{"compound": "NaLiH4O2BrI", "space_group": "#6", "system": "at a pressure of 4 GPa", "method": "DFT-PBEsol", "ε_s": 6.6}
{"compound": "BaCaZnSn", "space_group": "#216", "method": "r²SCAN+rVV10", "remark": "doubtful: the gap is so narrow that the bands may be crossed or inverted", "calculated minimum direct band gap [eV]": 0.397}
{"compound": "TiIrCoAl", "space_group": "#216", "system": "using the HfIrCoAl cell parameters", "method": "DFT-PBEsol", "lowest optical phonon frequency at Γ (imaginary shown as negative) [cm-1]": 150.4}
{"compound": "LaPtSi3", "space_group": "#42", "method": "DFT-HSE06", "N(E) within ~0.4 eV of E_F [states/eV per atom]": 0.230}
{"compound": "HfSnS4", "space_group": "C2/m", "method": "rVV10", "VRH shear modulus G [GPa]": 20.04, "Hill-averaged Young's modulus [GPa]": 50.84, "Poisson's ratio ν_H in the Hill approximation": 0.268}
{"compound": "Li3PTeSe3", "space_group": "Cm", "method": "MACE-MPA-0 (machine-learned potential)", "VRH shear modulus G [GPa]": 8.39, "Hill-averaged Young's modulus [GPa]": 22.38, "Poisson's ratio ν_H in the Hill approximation": 0.334, "isotropic aggregate V_P [km/s]": 3.146, "polycrystalline shear wave velocity [km/s]": 1.571, "Debye temperature from elastic wave velocities [K]": 178.5}
{"compound": "K3BP2", "space_group": "#15", "method": "vdW-DF", "E_form [eV atom⁻¹]": -0.60}
{"compound": "Bi2O2Te", "space_group": "#139", "system": "uniaxial strain ε = +2% along [001]", "method": "WC", "N(E) within ~0.2 eV of E_F [states/eV per atom]": 0.077}
{"compound": "Sn6S2Se3Te", "space_group": "#10", "method": "DFT-r2SCAN", "lowest optical phonon frequency at Γ (imaginary shown as negative) [cm-1]": -83.27}
{"compound": "Sr2MgZnN", "space_group": "P4/mmm", "method": "DFT-PBEsol", "remark": "without LO-TO splitting", "highest optical phonon frequency at Γ [cm-1]": 551}
{"compound": "MgZr2Al", "space_group": "#123", "method": "DFT-HSE06", "lowest optical phonon frequency at Γ (imaginary shown as negative) [cm-1]": 152.4}
{"compound": "Te4Sb3AsCl4", "space_group": "#8", "method": "DFT (LDA)", "remark": "doubtful", "electron band mass [m_0]": 0.26}
{"compound": "tetragonal YSi2", "system": "ε_biax = +3% in the (110) plane", "method": "PET-OMat-S (machine-learned potential)", "remark": "without LO-TO splitting", "highest optical phonon frequency at Γ [cm-1]": 364}
{"compound": "Ge3Se4O2", "space_group": "#1", "system": "ε_biax = +2.4% in the (010) plane", "method": "DFT-r2SCAN", "ε_s": 10.3}
{"compound": "YAgSSe", "space_group": "Cmm2", "method": "PET-OMat-S (machine-learned potential)", "V/N [A^3/atom]": 23.4}
{"compound": "Sn2PtSe5S", "space_group": "Cm", "method": "rVV10", "bulk modulus K [GPa]": 36}